Simulation summary

Within ωB97X-D3(BJ), the gas-phase ligand exchange Nb(CH3O)5 + AlCl3 → Nb(CH3O)4Cl + Al(CH3O)Cl2 is found to have a Nb-O distance (reacting bond in the first reactant) of 1.90 Å, a Nb-O Mayer bond order (reacting bond in the first reactant) of 0.96, a Hirshfeld charge on the Nb in the first reactant of 1.00 e, a Al-Cl distance (reacting bond in the second reactant) of 2.07 Å, a Al-Cl Mayer bond order (reacting bond in the second reactant) of 1.27 and a Hirshfeld charge on the Al in the second reactant of 0.54 e.